At the LMBJ level, Li7TaO6 [R3] (+1.5% shear strain between [11-20] and [1-100]) (remark: doubtful) shows a m_e* of 5.23 mₑ.
At the SOGGA11 level, magnesium arsenide (Mg3As2) [C2/m, No. 12] (remark: doubtful) shows a m_e* of 0.12 mₑ.
In experiments on Nb2O5 (α), the electron mass is 4 m_e (oxygen-deficient, n-type, Seebeck effect). At the LMBJ level, Nb2O5 [P-1] shows a m_e* of 1.21 mₑ.
According to r²SCAN, M-fergusonite lutetium niobate (-2% strain applied along the [010] axis) (remark: doubtful) has a m_e* of 1.82 mₑ.
At the r²SCAN+rVV10 level, In2GaPAs2 [Pm] (remark: doubtful: the gap is so narrow that the bands may be inverted) shows a m_e* of 0.03 mₑ.
According to r²SCAN+D4, C6H8P2O4S [P2_1/m, No. 11] (remark: doubtful) has a m_e* of 3.20 mₑ.
According to HSE06, ordered Cs0.5Rb0.5Ag3Te2 [C2/m, No. 12] (-0.8% strain applied along the [001] axis) has a m_e* of 0.73 mₑ.
According to r²SCAN, ordered TlAlSe1.5S0.5 [Pm, No. 6] has a m_e* of 0.40 mₑ.
At the LDA level, carbon disulfide (CS2) [Pbcn, No. 60] (remark: doubtful) shows a m_e* of 1.68 mₑ.
According to PBEsol+D3(BJ), Hg2GeSe4 [I-42m] has a m_e* of 0.09 mₑ.
According to SG4, C20H10N4O2 [P-1] has a m_e* of 2.14 mₑ.
At the vdW-DF level, ordered BaCu2SnSe0.5S2.5Te [P1, No. 1] shows a m_e* of 0.84 mₑ.